bare Cu(111) versus methylated amorphous SiO2 (a model of SiOCH), with 2.8 Si-CH3 and 1.4 OH per nm², initial uptake of bis(ethylcyclopentadienyl)ruthenium after the inhibitor diethyl sulfide (100 Pa; a full layer wherever it stays), precursor at 10 Pa by transition-state theory on optB88-vdW//r2SCAN+rVV10 (no better than guessing on published processes) (remark: r2SCAN+rVV10 missed its lab check on sticking probabilities; first steps on ideal surfaces, not a film's selectivity; one patch of a glass that a learned potential made; the limits are for a further step that takes 1 s or no time; the slab may have a lower form; this approach missed its lab check on selectivity; uptake on Cu(111) is rough; uptake on SiOCH may be too high) => lower bound on log10 of the ratio of uptake rates, Cu(111) to SiOCH, at 150 °C 9.4, lower bound on log10 of the ratio of uptake rates, Cu(111) to SiOCH, at 250 °C 9.8, lower bound on log10 of the ratio of uptake rates, Cu(111) to SiOCH, at 350 °C 7.6, maximum log10 ratio of uptake rates, Cu(111) over SiOCH, at 150 °C (upper bound) 18.1, maximum log10 ratio of uptake rates, Cu(111) over SiOCH, at 250 °C (upper bound) 13.2, maximum log10 ratio of uptake rates, Cu(111) over SiOCH, at 350 °C (upper bound) 10.4